Calculations on ReP3 in Pnma with r²SCAN yield a volume of 15.5 Å³/atom.
With r²SCAN+rVV10, we obtain for PrSm3S6 in P21/m an electron density of states mass of 0.89 m_e, an effective density of conduction states at 300 K of 2.1e+19 per cm³, a distance to the next conduction band of 0.57 eV, a hole mass of 0.76 m_e, a hole density of states mass of 0.98 m_e and an effective density of valence states at 300 K of 2.4e+19 per cm³.
Calculations on BaAgCu2F8 in I-4 with r²SCAN+U yield a site moments (Ag) of -0.31 μB.
With r²SCAN+SOC, we obtain for Ag3Sc3ZrSe8 in R-3m a valence spin splitting of 0.00 meV, a valence spin splitting coefficient α of 0.00 eV Å, a conduction spin splitting of 0.00 meV and a conduction spin splitting coefficient α of 0.00 eV Å.